{"compound": "an O vacancy with added S near the interface of amorphous SiO2 on amorphous InGaZnO4 (model 2)", "system": "0.5 Å into the amorphous InGaZnO4 from interface 2", "method": "TASK", "remark": "one site in one model; one charge is only metastable; the glass itself may hold the carrier; the same calculation in HSE06 missed its lab check", "(+1/0) charge transition level above the VBM of amorphous InGaZnO4 [eV]": -0.31}
{"compound": "an O vacancy with added NH near the interface of amorphous Al2O3 on amorphous InGaZnO4", "system": "2.0 Å into the amorphous Al2O3 from interface 1", "method": "hybrid DFT (HSE06)", "remark": "one site in one model; includes a wider rearrangement of the stack; this method missed its lab check", "(+3/+2) charge transition level above the VBM of amorphous InGaZnO4 [eV]": 1.27}